With r²SCAN, we obtain for W2MoCo3(110) (space group No. 25) (d_slab = 6.4 Å) a mean nearest-neighbour distance of 2.474 angstrom, a film thickness (nucleus to nucleus) of 4.260 angstrom and a closest atom–atom distance of 2.427 angstrom.